First-principles data

According to r2SCAN+rVV10, TeSe (P4/nmm) has a formation energy from the elements of 0.19 eV/atom.
According to r2SCAN+rVV10, CsKSb (Pnma) has a formation energy from the elements of -0.59 eV/atom.
At the r²SCAN level, SrC6F (P63/mmc) shows a formation energy from the elements of -0.81 eV/atom.
At the r²SCAN level, Fe2HfSi (Fm-3m) shows a formation energy from the elements of -0.33 eV/atom.
According to r²SCAN, Tc2GaAlGe2 (P4mm) has a formation energy from the elements of -0.36 eV/atom.
According to r²SCAN, monocalcium gallate (Pna21) has a formation energy from the elements of -2.46 eV/atom.
According to r2SCAN+rVV10, SnO (P31c) has a formation energy from the elements of -1.34 eV/atom. Measurements on SnO (P4/nmm) find a formation enthalpy of -280.7 kJ/mol (298 K).
According to r2SCAN+U, Na2NiHfO4 (C2/c) has a formation energy from the elements of -2.48 eV/atom.
At the r²SCAN level, V4S7 (P21/m) shows a formation energy from the elements of -1.10 eV/atom.
According to r2SCAN+rVV10, thionyl difluoride (Cm) has a formation energy from the elements of -1.63 eV/atom.
At the r2SCANh level, MnV5O12 (Amm2) shows a formation energy from the elements of -2.57 eV/atom.
According to r²SCAN, Co3Ni7 (C2/m) has a formation energy from the elements of 0.00 eV/atom.
According to r2SCAN+U, Li2NiHfO4 (P2/c) has a formation energy from the elements of -2.60 eV/atom.
At the r2SCAN+rVV10 level, Sr3NdGe4O12 (Ia-3) shows a formation energy from the elements of -2.51 eV/atom.
At the r²SCAN level, L10 FeNi shows a formation energy from the elements of -0.10 eV/atom.
According to r²SCAN, Mg3NbN3F (Pm-3m) has a formation energy from the elements of -1.59 eV/atom.
According to HSE, AlTa8IO25 (I-4) has a formation energy from the elements of -2.52 eV/atom.
At the r²SCAN level, melilite-type Y2Be2SiO7 shows a formation energy from the elements of -3.45 eV/atom.
At the r²SCAN level, FeBe3AlB (R3m) shows a formation energy from the elements of -0.20 eV/atom.
According to r²SCAN, TbZrSe2 (R-3m) has a formation energy from the elements of -1.61 eV/atom.
According to r²SCAN, Pd7Ga2O10 (C2/m) has a formation energy from the elements of -0.94 eV/atom.
According to r²SCAN, ZrTi3N3 (R3m) has a formation energy from the elements of -1.69 eV/atom.
According to r²SCAN, chalcopyrite cadmium silicon diarsenide has a formation energy from the elements of -0.20 eV/atom. When it is measured, the formation enthalpy is -74.5 kJ/mol.
At the HSE level, ZnPtTeO6 (P42nm) shows a formation energy from the elements of -0.92 eV/atom.